DFT results

formula	space group	system	functional	total (electronic + ionic) dielectric constant
Zn₄MgS₄Se	R3m, rhombohedral	-	DFT (r2SCAN)	8.3
VInO₄	Cmcm, orthorhombic	-0.75% biaxial strain in the (100) plane	DFT (r2SCAN)	8.9
RbClF₆	R3̄m, rhombohedral	on the lattice of RbBrF6	r2SCAN+D3(BJ)-ATM	9.8
AlIn₂Sc₂N₅	R3m, rhombohedral	-	DFT-PBEsol	38.3